Computed values

monoclinic MgCd3S2TeSe [Cm, No. 8]
functional: r²SCAN+D4
static dielectric constant: 9

Ba4SiGeS4Se4 [Pm], -1.5% uniaxial strain along [010]
functional: r2SCAN meta-GGA
static dielectric constant: 11

tetragonal Mg2CdZnTe4 [P-4m2, No. 115], +2% biaxial strain in the (110) plane
functional: LDA+U
static dielectric constant: 10

monoclinic Ca2AlSbO6 [C2/m, No. 12]
functional: DFT (PBEsol)
static dielectric constant: 19

hexagonal Al5C3N [P63mc, No. 186], +3% biaxial strain in the (10-10) plane
functional: r2SCAN meta-GGA
static dielectric constant: 15

rhombohedral KNbS3 [R-3, No. 148]
functional: r2SCAN meta-GGA
static dielectric constant: 13

tetragonal Cs2GeF2Cl4 [I4/mmm, No. 139], at 2 GPa
functional: DFT (PBEsol)
static dielectric constant: 6

trigonal CsYHgF6 [P312, No. 149], +1% uniaxial strain along [0001]
functional: DFT (PBEsol)
static dielectric constant: 7

alpha-B
functional: DFT (PBEsol)
static dielectric constant: 10
observed: B (phase not stated): static permittivity = 12 (approximate value)

monoclinic ScTaO4 [P21/c, No. 14]
functional: DFT (PBEsol)
static dielectric constant: 54

thortveitite (Sc2Si2O7), +2.4% biaxial strain in the (001) plane
functional: r2SCAN meta-GGA
static dielectric constant: 11

monoclinic SrNb2Se6 [C2/m, No. 12]
functional: r2SCAN meta-GGA
remark: doubtful
static dielectric constant: 25

CsLaSeTe [R3m]
functional: DFT (PBEsol)
static dielectric constant: 13

tetragonal Ag2InBS4 [I-4, No. 82]
functional: r2SCAN meta-GGA
static dielectric constant: 10

orthorhombic Mg3HgO4 [Cmmm, No. 65]
functional: DFT (PBEsol)
remark: doubtful
static dielectric constant: 20

orthorhombic Mg3CdO4 [Cmmm, No. 65]
functional: DFT (PBEsol)
static dielectric constant: 14

hexagonal BaHOI [P63mc, No. 186], at 1.5 GPa
functional: DFT (PBEsol)
static dielectric constant: 7

BiPO4 [Cmcm], at 4 GPa
functional: DFT (PBEsol)
static dielectric constant: 27

cubic NaAg3ZrSe4 [P-43m, No. 215]
functional: r2SCAN meta-GGA
static dielectric constant: 7

tetragonal BaAcGaO4 [I4mm, No. 107]
functional: DFT (PBEsol)
static dielectric constant: 27

tetragonal TiSnO4 [I-4m2, No. 119]
functional: DFT (PBEsol)
remark: doubtful: two programs disagree under PBEsol
static dielectric constant: 50

wurtzite InP [P63mc, No. 186], -2.4% biaxial strain in the (11-20) plane
functional: DFT (PBEsol)
remark: doubtful
static dielectric constant: 14
observed: unstrained InP (zincblende, F-43m): static permittivity = 12.6 (298 K)

tetragonal BeZn4S5 [I-4m2, No. 119], +2.4% biaxial strain in the (001) plane, other dimensions held
functional: DFT (PBEsol)
static dielectric constant: 9

trigonal LuTiSbO6 [P312, No. 149], on the lattice of LuHfSbO6
functional: r²SCAN+D3(BJ)
static dielectric constant: 27

triclinic Mg4SiGe3N8 [P1, No. 1]
functional: DFT (PBEsol)
static dielectric constant: 9

tetragonal Mg5S4Te [I-4m2, No. 119], +1% biaxial strain in the (001) plane
functional: r²SCAN+D3(BJ)-ATM
static dielectric constant: 7

rhombohedral MgZnSSe [R3m, No. 160], at 0.5 GPa
functional: r2SCAN meta-GGA
static dielectric constant: 8

tetragonal MgHgF4 [P4/mmm, No. 123]
functional: DFT (PBEsol)
static dielectric constant: 12

ZnPbF6 [R-3]
functional: DFT (PBEsol)
static dielectric constant: 8

monoclinic YLiS2 [P2/m, No. 10]
functional: DFT (PBEsol)
static dielectric constant: 13

wurtzite-stannite Ag2ZnSiS4, -2% biaxial strain in the (001) plane
functional: DFT (PBEsol)
static dielectric constant: 9

rhombohedral Ba4N2HBr [R-3m, No. 166], +0.75% biaxial strain in the (0001) plane
functional: DFT (PBEsol)
remark: doubtful
static dielectric constant: 98